Simulation summary

Crystal & Symmetry & System & Functional & Remark & Result \\
\hline
gas-phase reaction SiF(CH3)3 → SiF(CH2)(CH3)2 + H & - & - & a collision-limit estimate on r2SCAN-D4//PBE0-D3(BJ) with Lindemann falloff & not checked against measurements & lg(k$_{upper}$ / s⁻¹) at 300 °C, 100 Pa of N$_2$ -19.4 \\
gaseous HfCp2Cl2⁺ & - & doublet, cation of: dichlorobis(cyclopentadienyl)hafnium & ωB97X-D3(BJ) & - & minimum Hf–C distance between central atom and ligand 2.475 Å; max. central atom-ligand distance d(Hf-C) 2.598 Å; Hf–Cl interatomic distance (central atom to ligand) 2.340 Å; ∠Cl–Hf–Cl 100 degrees; smallest Cl–Hf–Cp(centroid) angle 107 degrees; greatest angle between the Hf–Cl and Hf–Cp vectors 111 degrees \\
Al$_2$Sc & #227 & aluminum–scandium divacancy & PBEsol + transition-state theory with r2SCAN vibrations & the same calculation in r2SCAN missed its lab check on diffusion in compounds & log10 of the defect diffusion coefficient in cm²/s at 300 °C -9.7 \\
alpha-quartz silica & - & Si-site Re & DD-RSH-CAM & a further charge may be stable; the carriers may be the host's own; a charge may not be stable & most positive thermodynamically stable charge state 3 e \\
bare a-HfO$_2$ & - & reaction MoO2Cl2 → MoO2Cl* + Cl* at a full inhibitor layer of (dimethylamino)trimethylsilane (bound by SiMe3(NMe2) → SiC3H9* + C2H6N*; 0.8 per nm²), 1.19 nm² supercell & optB88-vdW//r2SCAN+rVV10 & not checked against measurements; one patch of a glass that a learned potential made & reaction energy to the adsorbed products, relative to the separated reactants -1.36 eV \\
alpha-GeTe & R3m & Al on Ge's site & r2SCAN+rVV10 & - & unpaired-electron count n$_{unp}$ at a net charge of +1 0.0; unpaired-electron count n$_{unp}$ at a net charge of 0 1; unpaired-electron count n$_{unp}$ at a net charge of -1 0.0; on-site magnetic moment of Al in the 0 charge state, integrated over the PAW sphere 0.12 μ_B \\
fluorinated bixbyite In2O3(111), with 3.4 bridging F per nm² & - & etch step HF(g) → F (on 1 In) + H (on 1 O) (HF splitting its H-F bond, starting over In and O), 1.78 nm² cell & r2SCAN+rVV10 & - & slab HOMO energy vs. vacuum before the reaction step -7.26 eV; E$_{LUMO}$ − E$_{vac}$ of the slab before reaction -5.52 eV; Δμ$_⊥$ per cell (initial surface → adsorbed products, outward positive) -0.21 e Å \\
the aqueous cleavage of the Al-O bond of Al(OH)2(H2O)-OAl(OH)2(H2O) (a cluster model of Al2O3) by acetic acid & - & 3 further explicit waters, etchant at 1 mol/L, a path on which the metal first binds the new group & B3LYP-D4/C-PCM & this method missed its lab check; the metal has fewer neighbors than in many solids, so may react far more easily than its film; the metal may hold too few waters; ωB97M-V's barriers on metals are below measured ones; forms with a further bridge, which can be much lower, were left out & Gibbs free energy increase at 25 °C between the two points that define the ωB97M-V barrier 47.1 kJ mol⁻¹ \\
bare TiN(100) & - & MoCl5 adsorbed on a full inhibitor layer of 1,2,4-triazole (bound by triazole → C2H2N3* + ½ H2; 5.6 per nm²), less one molecule per cell,, 1.78 nm² cell, gas at 10 Pa & transition-state theory on r2SCAN+rVV10 & not checked against measurements; with estimated vibrations & lg θ$_{eq}$ for molecular adsorption at 400 °C, with no reactions considered -4.5 \\
gaseous Sn(OMe)2 & - & name: dimethoxotin & B2GP-PLYP-D3(BJ)//ωB97X-D3(BJ) & not checked against measurements & ionisation energy (vertical) 9.48 eV; adiabatic ionisation energy to the rearranged cation 8.35 eV; vertical electron affinity (VEA) 0.29 eV; electron affinity (adiabatic) 0.61 eV; anion VDE 0.99 eV \\
perovskite SrZrO3 with 4 Ca for Sr in 8 formula units & - & one quasi-random cell, stress-free, space group Pm & PBEsol & not checked against measurements & calculated bandgap energy 3.9 eV \\
fluorinated α-Al2O3(0001), with 15.3 F per nm² & - & reaction Al* + 3 F* + NMe3(g) → Al vacancy + AlF3(NMe3)(g) at a top Al atom (originally bonded to 3 O and 3 F), 1.37 nm² cell & HSE06-D3(BJ)//r2SCAN+rVV10 & not checked against measurements & energy of the overall reaction per atom removed 2.60 eV \\
non-crystalline In–Ga–Zn oxide with [In]:[Ga]:[Zn] = 4:1:1 & - & In atom (neighbours O at 2.00, 2.06, 2.14, 2.16 and 2.40 Å; nearest metal In at 3.04 Å; 2.34 Å from the defect) at an O vacancy (charge +2; the missing O was bonded to 1 In, 1 Ga and 2 Zn; nearest metals In at 2.3 Å, Zn at 2.4 Å, Zn at 2.5 Å, Ga at 3.1 Å and Zn at 3.2 Å) & HSE06 ΔSCF on r2SCAN geometries & not checked against measurements; a learned potential made the glass; includes a lasting rearrangement of the glass; without the cell's charged background, about 0.2 eV higher per unit of positive charge & In 3d core-level binding energy shift relative to the In average in the defect-free film 0.21 eV \\
vanadium aluminum carbide (V$_2$AlC) & #194 & interstitial Cu diffusion & r2SCAN & - & Cu magnetic moment at the saddle point 0.0 μ_B; relaxation volume ΔV$_{rel}$ at the transition state 12.8 Å³; closest Cu-Al contact in the saddle-point configuration 2.12 Å; closest Cu-V contact in the saddle-point configuration 2.42 Å \\
reaction Ni(dmap)2(g) + 2 SiH3CH3(g) → NiSi2(s) + 2 CH3CHCHN(CH3)CH3(g) + 2 CO(g) + 7 H2(g) & - & dmap: 1-dimethylamino-2-propoxide & RPBE//rev-vdW-DF2 & this method missed its lab check, putting depositions too far uphill & electronic energy change of the reaction, ΔE 2.82 eV; Gibbs free energy of reaction at 200 °C and 1 bar partial pressure of each gas -3.61 eV; Gibbs free energy of reaction at 300 °C and 1 bar partial pressure of each gas -4.72 eV; Gibbs free energy of reaction at 400 °C and 1 bar partial pressure of each gas -5.84 eV \\
gaseous SO2Br & - & name: bromodioxosulfur & CCSD(T)//ωB97X-D3(BJ) & not checked against measurements & ionisation energy (vertical) 10.57 eV; adiabatic ionisation energy to the rearranged cation 9.66 eV; vertical electron affinity (VEA) 3.33 eV; electron affinity (adiabatic) 4.17 eV; anion VDE 4.31 eV \\
dissociative ionization of gaseous Ga(NH$_2$) by electron impact yielding Ga⁺ + NH$_2$ + 2 e⁻ & - & - & r2SCAN-D4//ωB97X-D3(BJ) & not checked against measurements & 0 K thermochemical limit for the reaction 9.73 eV \\
an isolated pair of neutral Cr and Ge atoms & - & lowest electronic state found, relative to the separate atoms & scalar-relativistic ωB97M-V & not checked against measurements & interaction energy at a separation of 1.2 Å 40.58 eV; interaction energy at a separation of 1.3 Å 25.45 eV; interaction energy at a separation of 1.4 Å 15.94 eV; interaction energy at a separation of 1.5 Å 9.838 eV; interaction energy at a separation of 1.6 Å 5.874 eV; interaction energy at a separation of 1.8 Å 1.586 eV \\
bare W(110) & - & reaction SiH3(NiPr2) → SiH3* + NiPr2* (SiH3(NiPr2) = (diisopropylamino)silane), 1.13 nm² cell, gas at 10 Pa & transition-state theory on rev-vdW-DF2//r2SCAN+rVV10 & this method missed its lab check on sticking probabilities; with estimated vibrations & log10 of the forward rate constant from the adsorbed state (s⁻¹) at 250 °C 7.7 \\
bare ruthenium(0001) & - & reaction Ru(PhEt)(Et-chd) → Ru(PhEt)* + Et-chd* (Ru(PhEt)(Et-chd) = (1-ethyl-1,4-cyclohexadiene)(ethylbenzene)ruthenium) at a full inhibitor layer of 3-hexyne (bound by hexyne → C6H9* + ½ H2; 3.2 per nm²), less one molecule per cell,, 1.57 nm² periodic slab, gas held at 10 Pa & transition-state theory on rev-vdW-DF2//r2SCAN+rVV10 & not checked against measurements; from a constrained structure, not a true saddle; with estimated vibrations & k$_B$ T² d ln k/dT for the reaction from the adsorbed state at 250 °C 4.69 eV; log10 of the forward rate constant from the adsorbed state (s⁻¹) at 250 °C -30.2; log10 of the probability of reaction per gas-surface collision at 250 °C -44.8 \\
Ge(100)-2×1 with the dangling bond of every dimer atom saturated by one H & - & etch step (*Ge)2(*GeH)GeH + H2O(g) + H2O(g) → (*Ge)2(*GeH)Ge(OH) + H2(g) + H2O(g) (H2O replacing H, with a second H2O as the proton's relay), 1.28 nm² surface cell & transition-state theory on rev-vdW-DF2//r2SCAN+rVV10 & r2SCAN+rVV10 missed its lab check on barriers & base-10 logarithm of the first-order rate constant in s⁻¹ for reaction of the adsorbed reactant at 25 °C -12.6; base-10 logarithm of the first-order rate constant in s⁻¹ for reaction of the adsorbed reactant at 250 °C -3.0; base-10 logarithm of the first-order rate constant in s⁻¹ for reaction of the adsorbed reactant at 600 °C 2.0 \\
iron-doped ZrO$_2$ in the polar Pca2_1 phase, Fe on 6.25% of cation sites with compensating V_O on 1.56% of O sites & - & relaxed lattice parameters and positions (zero stress), one Zr$_{30}$Fe$_2$O$_{63}$ SQS, no configurational averaging & r2SCAN+rVV10 & not checked against measurements & a 5.258 Å; unit-cell edge b 5.048 Å; c lattice parameter 5.082 Å \\
bulk wurtzite Al0.67Sc0.33N & - & ordered alloy with zigzag chains of the rarer cation, at -1% biaxial strain in its (0001) plane & r2SCAN+rVV10 & not checked against measurements & edge a of its 12-atom cell 5.580 Å; edge b of its 12-atom cell 5.600 Å; edge c of its 12-atom cell 5.016 Å \\
interstitial H defect in the near-interface region of an Al$_2$O$_3$/4H-SiC(0001) stack & - & 4.9 Å into the amorphous Al2O3 from interface 1, the Si face, (0001), of 4H-SiC against Al2O3, bonded to 1 O at charge +1, bonded to 2 Al at charge -1 & TASK & one site in one model; its depth differs with its charge; the same calculation in HSE06 missed its lab check & ε(+1/-1) − E$_{VBM}$, 4H-SiC 1.81 eV \\
amorphous HfO2 on amorphous In3GaZn2O8 & - & Zn atom (bonded to 4 O at 1.94 to 2.04 Å; 2.3 Å into the amorphous In3GaZn2O8 from the interface) in a stack & HSE06 & one small model of the interface & IAO partial charge on Zn in the ground state 1.51 e \\
inward migration of hydrogen at the stepped (211) surface of iridium & - & 1.4 H/nm², most stable site at depth ≤ 2.15 Å → most stable site at 2.15–4.3 Å depth & rev-vdW-DF2 & - & energy barrier for the entire pathway, neglecting zero-point vibrational energy 0.59 eV; ZPE(TS) − ZPE(IS) 0.01 eV; pre-exponential factor at 300 °C 9e+12 s⁻¹ \\
gas-phase reaction Al(CH3CH(CH2)CH3)2Br → Al(CH3CH(CH2)CH3)2 + Br & - & - & a collision-limit estimate on r2SCAN-D4//PBE0-D3(BJ) with Lindemann falloff & not checked against measurements & lg(k$_{upper}$ / s⁻¹) at 300 °C, 100 Pa of N$_2$ -23.4 \\
isolated neutral Sr–Sn atom pair & - & lowest-lying state found, measured from the free-atom dissociation limit & scalar-relativistic Hartree-Fock & not checked against measurements & interaction energy at a separation of 2.2 Å 4.394 eV; interaction energy at a separation of 2.4 Å 1.804 eV; interaction energy at a separation of 2.6 Å 0.250 eV; interaction energy at a separation of 2.8 Å -0.598 eV \\
niobium disilicide (NbSi$_2$) & #180 & random distribution of interstitial oxygen, N$_{defects}$/N$_{sites}$ = 12.2/100 & PBEsol & - & electronic density of states at the Fermi energy, N(E$_F$) 0.33 states/(eV atom) \\
an O vacancy near the interface of SiO2 on the polar faces of 4H-SiC & - & 3.1 Å into the amorphous SiO2 from interface 1, the Si face, (0001), of 4H-SiC against SiO2, total charge 0, reaction: Si-Si + H2 → Si-H + H-Si & r2SCAN+rVV10 & one path at one site in one model; not checked against measurements & IS energy referenced to the separated reactants, neutral site and gas-phase H$_2$ 0.54 eV; energy of the transition state with respect to the neutral site plus free H$_2$ 2.17 eV; ΔE$_{FS}$ vs. neutral site + H$_2$(g) -0.30 eV \\
non-crystalline In–Ga–Zn oxide with [In]:[Ga]:[Zn] = 1:2:1 & - & Zn atom (neighbours O at 1.91, 1.91 and 1.92 Å; nearest metal Zn at 3.08 Å; 2.05 Å from the defect) at an O vacancy (charge +1; the missing O was bonded to 2 In, 1 Ga and 1 Zn; nearest metals Zn at 2.1 Å, In at 2.2 Å, In at 2.3 Å, Ga at 2.5 Å and In at 3.3 Å) & LAK on r2SCAN geometries & not checked against measurements; a learned potential made the glass; the isotropic part lacks core polarization; this form is never the stable one in HSE06 & A$_{iso}$(⁶⁷Zn) 123 MHz; smallest-magnitude ⁶⁷Zn A-tensor principal component 114 MHz; principal ⁶⁷Zn HFCC (middle in magnitude) 116 MHz; largest-magnitude principal value of the ⁶⁷Zn hyperfine tensor 139 MHz \\
the gas-phase dissociation InMe(NH2)2⁺ → In(NH2)2⁺ + CH3 & - & - & ωB97M-V//ωB97X-D3(BJ) & not checked against measurements; a structure keeps a stray imaginary mode & energy of dissociation at 0 K 1.24 eV \\